DFT results

hexagonal Zr<sub>6</sub>FeSn<sub>2</sub> (space group P-62m) was studied in DFT (LDA) (remark: doubtful: it includes the strain energy of another functional's geometry), where its formation energy per atom equals -0.45 eV atom⁻¹.